Simulation summary

Crystal & Method & Remark & Energy of the physisorbed state relative to the separated adsorbate and surface [eV] \\
\hline
one He atom on free-standing graphene with a divacancy whose 4 rim atoms each carry one H & RPBE-D3(0) on r2SCAN+rVV10 geometries & r2SCAN+rVV10 missed its lab check on the few such cases measured & -0.031 \\